## Mo solute at the Σ5 (210)[001] STGB in bcc W, sitting substitutionally on W positions, solute excess counted as 1.11 solute atoms per nm²
r²SCAN results
d_min(Mo-W): 2.50 Å
molybdenum solute charge by Bader partitioning: 0.07 e
increase in normal expansion over the pure, solute-free grain boundary: 0.00 Å